* MoNb$_2$TaC$_4$ [No. 47]: DFT-r2SCAN density 9.642 g/cm³, mean distance to the nearest neighbour 2.213 Å, lattice constant a 3.142 Å, lattice constant b 4.452 Å, lattice constant c 6.288 Å, mean distance from the Mo site to its 6 nearest neighbours 2.229 Å
* SrCu$_2$P$_4$ [No. 139]: DFT-PBEsol bulk modulus 90 GPa
* In3GaAlAs5 [R3m]: PET-OMAD-S (machine-learned potential) (remark: without LO-TO splitting) highest zone-center phonon 349 cm⁻¹
* ScNbC$_2$ [No. 166]: PET-OMat-S (machine-learned potential) elastic constant C44 165.3 GPa, Poisson's ratio (Hill average) 0.206, longitudinal speed of sound in a polycrystal 8.776 km/s, transverse speed of sound in a polycrystal 5.337 km/s, elastic Debye temperature 769.1 K
* Mg$_2$SiTeSe$_3$ [No. 8]: DFT-PBEsol volume 28 Å³ per atom
* BaGa$_2$SiIn [No. 42]: DFT-PBEsol volume 23 Å³ per atom
* La$_2$GaSi [No. 26]: r2SCAN+SOC volume 27 Å³ per atom
* TaNiAs [No. 189]: DFT (LDA) density of states within about 0.2 eV of the Fermi level 0.544 states/eV per atom